Computed values

| compound | system | functional | remark | base-10 logarithm of the per-site net rate in s⁻¹ at 150 °C, assuming no competing reactions | base-10 logarithm of the per-site net rate in s⁻¹ at 250 °C, assuming no competing reactions | base-10 logarithm of the per-site net rate in s⁻¹ at 350 °C, assuming no competing reactions |
|---|---|---|---|---|---|---|
| a-SiO2 (4.1 OH/nm²) | reaction O-H* + Hf(NMe2)4 → O-Hf(NMe2)3* + HNMe2 (Hf(NMe2)4 = tetrakis(dimethylamido)hafnium) at a full inhibitor layer of 1,3-diisopropylimidazol-2-ylidene (bound by IiPr + H* → C9H17N2*; 0.7 per nm²), 1.45 nm² cell, gas at 10 Pa | transition-state theory on HSE06-D3(BJ)//r2SCAN+rVV10 | not checked against measurements; from a constrained structure, not a true saddle; one patch of a glass that a learned potential made; the slab has a lower form; with estimated vibrations | 4.1 | 4.1 | 3.4 |